Calculated properties

## Zn4Mg5 (space group I4/mmm), substitutional Ga on the Zn site (Ga_Zn), 1 in every 12 substituted
HISS results
DOS near E_F (about ±0.4 eV): 0.285 states/eV per atom

## Pd3CdO4 (space group Pm-3n), neutral interstitial Cd (Cd_i), supercell size: 32 atoms
rev-vdW-DF2 results
DOS near E_F (about ±0.4 eV): 0.263 states/eV per atom

## InPd2La2 (space group P4/mbm), substitutional Pt on the Pd site (Pt_Pd), 1 in every 12 substituted
r2SCAN-L results
DOS near E_F (about ±0.4 eV): 0.669 states/eV per atom

## CrCuBaAs2 (space group I-4m2)
r2SCAN+rVV10 results
DOS near E_F (about ±0.4 eV): 0.383 states/eV per atom
degree of spin polarisation around E_F: 95.13 %
largest single-site spin moment (m_max): 3.213 μ_B

## Zn2PdZr2 (space group P4/mbm), neutral Zn on the Pd site (Zn_Pd), supercell size: 30 atoms
r2SCAN+SOC results
DOS near E_F (about ±0.4 eV): 0.692 states/eV per atom

## Zn3YMg3 (space group P63/m), neutral Y vacancy (V_Y), supercell size: 28 atoms
PBEsol results
DOS near E_F (about ±0.4 eV): 0.459 states/eV per atom

## Pd3In (space group Pm-3m), Li substituting for In, 1 in 8
PBEsol results
DOS near E_F (about ±0.4 eV): 0.791 states/eV per atom

## Ir3PuB2 (space group P6/mmm)
HSE06 results
remark: doubtful: the cells may be in different spin or electronic states, so their differences needn't come from the stated change
DOS near E_F (about ±0.4 eV): 0.257 states/eV per atom
degree of spin polarisation around E_F: 49.15 %
largest single-site spin moment (m_max): 4.978 μ_B

## AlTa4C3 MAX phase, substitutional Cl on the C site (Cl_C) (site 1 of 2), dopant: Cl, 4.17%
LDA results
DOS near E_F (about ±0.4 eV): 0.324 states/eV per atom

## AlZn7 (space group C2/m)
HISS results
DOS near E_F (about ±0.4 eV): 0.275 states/eV per atom

## Hf4SiN3 (space group P63/mmc), substitutional S on the N site (S_N) (site 1 of 2), 1 in every 18 substituted
HSE06 results
remark: doubtful: the k-mesh, or the interpolation on it, may be too coarse
DOS near E_F (about ±0.4 eV): 0.309 states/eV per atom

## V3Mo2Ru (space group Cmmm)
PBEsol results
DOS near E_F (about ±0.4 eV): 0.626 states/eV per atom
G_VRH: 106.0 GPa
Hill-averaged Young's modulus: 279.3 GPa
ν_H: 0.318
longitudinal sound velocity v_l (polycrystalline): 6.641 km s⁻¹
shear sound speed (polycrystalline): 3.429 km s⁻¹

## Ni11PdPtFe3 (space group Pmm2)
PBEsol results
DOS near E_F (about ±0.4 eV): 1.037 states/eV per atom
degree of spin polarisation around E_F: -54.15 %
largest single-site spin moment (m_max): 2.946 μ_B

## Zn2AuY3 (space group P-3m1), substitutional Cd on the Au site (Cd_Au), 1 in every 6 substituted
r2SCAN+rVV10 results
DOS near E_F (about ±0.4 eV): 0.673 states/eV per atom

## Ta2Ge (space group Pnma), substitutional Al on the Ge site (Al_Ge), 1 in every 8 substituted
HISS results
DOS near E_F (about ±0.4 eV): 0.254 states/eV per atom

## RuTiSr2O6 (space group Fm-3m)
PBEsol+SOC results
DOS near E_F (about ±0.4 eV): 0.312 states/eV per atom
largest single-site spin moment (m_max): 1.272 μ_B
max. abs. orbital moment on a single atom: 0.020 μ_B

## Co2Fe (space group R3m), neutral Co vacancy (V_Co) (6-fold site), supercell size: 24 atoms
LDA results
DOS near E_F (about ±0.4 eV): 1.230 states/eV per atom
degree of spin polarisation around E_F: -38.63 %
net μ_spin per cell: 42.38 μ_B
largest single-site spin moment (m_max): 2.701 μ_B

## AgCo4Hf (space group F-43m), substitutional Cu on the Ag site (Cu_Ag), 1 in every 4 substituted
r²SCAN results
DOS near E_F (about ±0.4 eV): 0.920 states/eV per atom
degree of spin polarisation around E_F: -56.01 %
net μ_spin per cell: 23.52 μ_B
largest single-site spin moment (m_max): 1.773 μ_B

## Y2Fe3Si (space group P63/mmc)
TM results
DOS near E_F (about ±0.4 eV): 0.837 states/eV per atom
degree of spin polarisation around E_F: -25.84 %
largest single-site spin moment (m_max): 1.659 μ_B

## Al2Zr3HfC2 (space group P3m1)
r2SCAN+SOC results
DOS near E_F (about ±0.4 eV): 0.325 states/eV per atom

## Ga2PtZr2 (space group P4/mbm), neutral H in an interstitial position (H_i), supercell size: 30 atoms
r²SCAN results
DOS near E_F (about ±0.4 eV): 0.340 states/eV per atom

## Rh3Ta4 (space group P6/mmm)
HISS results
remark: doubtful: the average over energy may be far from the value at the Fermi level itself, and can even change the other way
DOS near E_F (about ±0.4 eV): 0.537 states/eV per atom

## LiNaPo2Se2S2 (space group F222)
TM results
DOS near E_F (about ±0.4 eV): 0.227 states/eV per atom

## Ag6AuPd (space group P-6m2)
AM05 results
DOS near E_F (about ±0.4 eV): 0.282 states/eV per atom

## 1T-PtSe2 (space group P-3m1)
r2SCAN-L results
DOS near E_F (about ±0.4 eV): 0.236 states/eV per atom

## WNb4Se10 (space group Cm)
HSE06 results
DOS near E_F (about ±0.4 eV): 0.508 states/eV per atom

## Sn3Pd2Y3 (space group P31m), substitutional Cd on the Pd site (Cd_Pd), 1 in every 6 substituted
r²SCAN results
remark: doubtful: the cells may differ in a second way, such as a distortion that only some of them made, so their differences needn't come from the stated change
DOS near E_F (about ±0.4 eV): 0.468 states/eV per atom

## SnAu2Ca5 (space group Fmmm)
HSE06 results
DOS near E_F (about ±0.4 eV): 0.472 states/eV per atom

## marcasite-type ruthenium dinitride, substitutional C on the N site (C_N), dopant: C, 6.25%
r²SCAN results
DOS near E_F (about ±0.4 eV): 0.436 states/eV per atom

## Ta5Hf2C7 (space group R-3m), substitutional W on the Ta site (W_Ta) (site 1 of 3), dopant: W, 5%
SCAN+rVV10 results
DOS near E_F (about ±0.4 eV): 0.268 states/eV per atom

## Cu5Au6 (space group Immm)
HSEsol results
DOS near E_F (about ±0.4 eV): 0.233 states/eV per atom

## Al3Sc9N2 (space group P-3m1), neutral N vacancy (V_N), supercell size: 28 atoms
r2SCAN+rVV10 results
DOS near E_F (about ±0.4 eV): 0.851 states/eV per atom